compound & symmetry & system & functional & remark & result \\
\hline
ordered Sc₀.₇₅Al₀.₂₅N & C2/m & -0.75% isotropic strain within the (001) plane & r2SCAN meta-GGA & - & energy relative to the unstrained cell 1.959 meV/atom; mean in-plane stress, positive in tension -3.675 GPa \\
Zr₃SSe₅ & P3m1 & ε_biax = +2% in the (0001) plane, all other strains zero & PET-OMat-S+D3(BJ) (machine-learned potential) & - & energy relative to the unstrained cell 7.860 meV/atom; mean in-plane stress, positive in tension 2.516 GPa \\
BaTeSe2 & P4mm & -1% biaxial strain in the (001) plane & PET-OMAD-S (machine-learned potential) & - & energy relative to the unstrained cell 2.250 meV/atom; mean in-plane stress, positive in tension -1.263 GPa \\
BAl₂N₃ & Cc & -1% isotropic strain within the (100) plane & GGA-PBEsol & - & energy relative to the unstrained cell 3.256 meV/atom; mean in-plane stress, positive in tension -6.048 GPa \\
velikite (Cu₂HgSnS₄) & - & uniaxial [100] strain of -0.8% & MACE-MPA-0 (machine-learned potential) & - & energy relative to the unstrained cell 0.137 meV/atom; uniaxial stress, positive in tension -0.241 GPa \\
zinc-blende GaN & F-43m & -3% biaxial strain in the (110) plane & rMS-RPBEl & - & energy relative to the unstrained cell 29.07 meV/atom; mean in-plane stress, positive in tension -13.23 GPa \\
A15 V3Ir & Pm-3n & +0.75% shear strain between [001] and [110] & PET-OMat-S (machine-learned potential) & - & energy relative to the unstrained cell 0.217 meV/atom; shear stress 0.708 GPa \\
Hf₂N₂S & P3̄m1 & uniaxial [0001] strain of +2.25% & GGA-PBEsol & - & energy relative to the unstrained cell 4.832 meV/atom; uniaxial stress, positive in tension 5.117 GPa \\
InAl₂N₃ & Imm2 & ε_biax = +3.6% in the (001) plane, all other strains zero & GGA-PBEsol & - & energy relative to the unstrained cell 34.53 meV/atom; mean in-plane stress, positive in tension 12.15 GPa \\
MgLaCu₂ & Fm3̄m & ε_biax = +3.6% in the (111) plane, all other strains zero & r2SCAN+SOC & doubtful & energy relative to the unstrained cell 16.76 meV/atom \\
GaAl₂P₃ & P3m1 & uniaxial [0001] strain of -2.4% & GFN1-xTB (tight binding) & - & energy relative to the unstrained cell 4.567 meV/atom; uniaxial stress, positive in tension -2.905 GPa \\
ordered Cd₀.₂Zn₀.₈Se & R3m & ε_biax = -2.25% in the (0001) plane, all other strains zero & r2SCAN meta-GGA & - & energy relative to the unstrained cell 11.35 meV/atom; mean in-plane stress, positive in tension -3.554 GPa \\
ordered Hg₀.₅Mg₀.₅Se & Pmc2₁ & +1.2% isotropic strain within the (001) plane & PET-OMAD-S+D3(BJ) (machine-learned potential) & - & energy relative to the unstrained cell 1.729 meV/atom; mean in-plane stress, positive in tension 0.865 GPa \\
ThCdNAs & R3̄m & uniaxial [112̄0] strain of +0.75% & r2SCAN+rVV10 & - & energy relative to the unstrained cell 0.460 meV/atom; uniaxial stress, positive in tension 0.948 GPa \\
SrTiSi₂O₇ & Cmcm & uniaxial [001] strain of +1.5% & GGA-PBEsol & - & energy relative to the unstrained cell 2.105 meV/atom; uniaxial stress, positive in tension 3.625 GPa \\
ZrTiTe4 & P2/m & -3% uniaxial strain along [001] & rVV10 & - & energy relative to the unstrained cell 5.853 meV/atom; uniaxial stress, positive in tension -2.082 GPa \\
ordered CaSn₀.₅Ge₀.₅Se₂ & P2/m & -1.5% isotropic strain within the (001) plane & r2SCAN meta-GGA & - & energy relative to the unstrained cell 3.237 meV/atom; mean in-plane stress, positive in tension -1.358 GPa \\
Ga₅AlP₄Sb₂ & Pmm2 & +1.5% isotropic strain within the (001) plane & r2SCAN meta-GGA & - & energy relative to the unstrained cell 3.898 meV/atom; mean in-plane stress, positive in tension 1.784 GPa \\
Sn₃PtS₆Se₂ & P3m1 & uniaxial [112̄0] strain of -1.2% & r2SCAN+D3(BJ) & - & energy relative to the unstrained cell 1.331 meV/atom; uniaxial stress, positive in tension -1.568 GPa \\
MgCdO2 & R-3m & +2.4% biaxial strain in the (0001) plane, other dimensions held & PBEsol+D3(BJ) & - & energy relative to the unstrained cell 12.84 meV/atom; mean in-plane stress, positive in tension 7.767 GPa \\
Ga2AlNP2 & I-4m2 & -2.4% biaxial strain in the (001) plane & rSCAN & - & energy relative to the unstrained cell 11.29 meV/atom; mean in-plane stress, positive in tension -4.455 GPa \\
Ba2SrPbPt2O6 & Cm & +0.8% biaxial strain in the (010) plane & GGA-PBEsol & - & energy relative to the unstrained cell 1.247 meV/atom; mean in-plane stress, positive in tension 1.510 GPa \\
HgTe & P4₂/mnm & ε_biax = +1.5% in the (001) plane, all other strains zero & SevenNet-0 (machine-learned potential) & - & energy relative to the unstrained cell 3.001 meV/atom; mean in-plane stress, positive in tension 0.801 GPa \\
CdGa4Bi4Te & R3m & +1.5% biaxial strain in the (11-20) plane & r2SCAN meta-GGA & - & energy relative to the unstrained cell 3.765 meV/atom; mean in-plane stress, positive in tension 1.221 GPa \\